We ran WC on orthorhombic Ta₂WMoC₄ in Pmm2 (keeping the Ta₂WMoN₄ lattice) and found that its DOS near EF (about ±0.2 eV) is 0.534 states/eV per atom.

When hexagonal TiCu₃ in P6₃/mmc is calculated with r2SCAN+SOC, the DOS near EF (about ±0.2 eV) is 0.915 states/eV per atom.

When hexagonal YPdP in P6₃/mmc (keeping the LaPdP lattice) is calculated with MN12-SX, the DOS near EF (about ±0.2 eV) is 0.238 states/eV per atom.

When orthorhombic SiSn in Amm2 is calculated with r2SCAN, the DOS near EF (about ±0.2 eV) is 0.051 states/eV per atom.